Computed values

- ZrNiGe(100) (P4/nmm), 13.3 Å slab: vdW-DF3-opt2 (remark: doubtful: it includes the strain energy of another functional's geometry) surface energy 2.3 J/m²
- KBaSb(110) (F4̄3m), 14.4 Å slab: HSE06 surface energy 0.3 J/m²